DFT results

W(110), with half a layer of O in threefold hollows (2×1), surface W atom (bonded to H, O and 10 W, and to O of the adsorbate; 1.1 Å below the adsorbate-free surface's top heavy atom) beside the adsorbed product of the step H2O → OH* + H* (H2O dissociates at a bond to H), coverage 0.88 per nm² by r²SCAN on r²SCAN+rVV10 geometries (remark: the product may have lower forms) -> Bader charge on W in the ground state 0.72 e, Bader atomic charge q(W) in the core-hole final state, hole charge counted 0.17 e